DFT results

r²SCAN+rVV10 gives In2B2N3P in R3m a formation energy of -0.07 eV per atom. DFT (PBEsol) gives InScZnO4 in R3m (-1% biaxial strain in the (0001) plane) a hole mass (harmonic mean over directions) of 1.700 m_e, an energy relative to the unstrained cell of 2.991 meV/atom and a mean in-plane stress, positive in tension of -3.399 GPa. DFT (r2SCAN) gives BaPdBi2 in Cmcm a volume of 31.2 Å³ per atom. PET-MAD-S 1.6 (machine-learned potential) gives Sr5PbS6 in P-31m (remark: without LO-TO splitting) a highest zone-center phonon of 257 cm⁻¹. DFT (PBEsol) gives Pd5Co2Sn in I4/mmm a volume of 14.2 Å³ per atom. GW (G₀W₀@r²SCAN) gives Pb2ZrSnO6 in Pmm2 (-1% biaxial strain in the (001) plane) a calculated smallest direct gap of 3.870 eV. DFT-LDA predicts that K3VTe4 in I-43m (remark: without LO-TO splitting) has a highest zone-center phonon of 301 cm⁻¹. LAK predicts that Na2LiAu3C6 in R32 has a formation energy of 0.05 eV per atom. BEEF-vdW gives Cr3WTi2C6 in C2/m (-1.5% uniaxial strain along [010]) a volume of 9.4 Å³ per atom. HSE06+D3(BJ) predicts that 1T-hafnium ditelluride (+1.5% shear strain between [1-100] and [11-20]) has a calculated band gap of 0.00 eV. DFT (PBEsol) gives Li2YScSe4 in P2/m a hole mass (harmonic mean over directions) of 0.536 m_e, a shear modulus (Hill average) of 31.11 GPa, a Young's modulus (Hill average) of 76.94 GPa, a Poisson's ratio (Hill average) of 0.237 and a longitudinal speed of sound in a polycrystal of 4.445 km/s. optB88-vdW gives Al4N2AsSb in Pmm2 (+2% biaxial strain in the (100) plane) a density of states within about 0.2 eV of the Fermi level of 0.218 states/eV per atom. PET-OMat-S (machine-learned potential) predicts that Ti4RuRh in P4/mmm has a bulk modulus of 157 GPa. DFT (PBEsol) predicts that U2O2Te in I4/mmm (remark: doubtful) has a calculated band gap of 0.00 eV. RPA@r²SCAN predicts that NbIrCo2 in Amm2 has a formation energy of -0.29 eV per atom. r²SCAN+D3(BJ) gives Ca2Al2S2Se3 in P-3m1 a calculated smallest direct gap of 1.779 eV. DFT (PBEsol) predicts that Rb2Sc2Bi2Se in I4/mmm has a formation energy of -0.89 eV per atom. PBEsol+U gives Sr2Pd2Ag in C2/c a density of states within about 0.2 eV of the Fermi level of 0.327 states/eV per atom. DFT (PBEsol) predicts that AlGaSnBi2 in P42/mmc has a density of states within about 0.4 eV of the Fermi level of 0.500 states/eV per atom. rVV10 predicts that CF3I in Cmce (at 0.5 GPa) has a calculated band gap of 3.04 eV. HISS predicts that Sc3Hf2ZrRu3Ir3 in Imm2 (-2.25% biaxial strain in the (010) plane) has a calculated band gap of 0.00 eV. evGW0@r²SCAN predicts that NaC (sodium carbide) in I41/acd has a calculated band gap of 6.26 eV. PBEsol+SOC gives Rh4NiCu in P3m1 (-2.4% uniaxial strain along [0001]) a magnetic moment of 0.23 μB per atom. DFT (r2SCAN) predicts that Ca2USb2O10 in C2/m (remark: doubtful) has an electron effective mass of 9.01 electron masses. DFT (r2SCAN) predicts that CrB (chromium monoboride) in Cmcm has a longest distance from B to its first shell of neighbours of 1.770 Å. MACE-MPA-0 (machine-learned potential) predicts that ZrTiMoN3 in I4mm (remark: without LO-TO splitting) has a highest zone-center phonon of 545 cm⁻¹. PBE+U gives SbNi7O12 in Cm a formation energy of -0.98 eV per atom. r²SCAN+rVV10 gives KZnSbBr2Cl4 in C2 a hole mass (harmonic mean over directions) of 2.263 m_e. hybrid DFT (HSE06) predicts that Cs2InF5 in P4/mmm (-1.5% biaxial strain in the (001) plane) has a calculated band gap of 7.04 eV. HISS gives Hf4Sb2AsP in P-3m1 a density of states within about 0.2 eV of the Fermi level of 0.165 states/eV per atom. DFT (r2SCAN) predicts that VCrB2 in Amm2 has a density of states within about 0.2 eV of the Fermi level of 0.522 states/eV per atom and a mean Fermi velocity of 3.620 10⁵ m/s. DFT (PBEsol) gives NiGe3S4 in Pmmm a magnetic moment of 0.01 μB per atom.